DFT results

tetragonal Ti2Si in I4/mcm, Zn-for-Si substitution, 1 out of 8 by DFT (r2SCAN) → electronic density of states near the Fermi level (within about 0.4 eV) 0.699 states/eV per atom